Computed values

According to r²SCAN+rVV10, a loss peak (mostly the O-H stretch of weakly hydrogen-bonded OH bonded to Si) in the infrared difference spectrum (after less before, reacting groups only, field normal to the surface, 20 cm-1 line width) of the step O-HfCl3* + iPrOH → O-HfCl2(OiPr)* + HCl (earlier: HfCl4 binds at O-H and loses Cl as HCl) on α-cristobalite SiO2(101) surface with 4.9 single silanol groups per nm² (cell area 1.6 nm²) (remark: not checked against measurements; the product may have lower forms) has an infrared intensity lost (per cell, as that of one line of the same height) of 2.4 km/mol.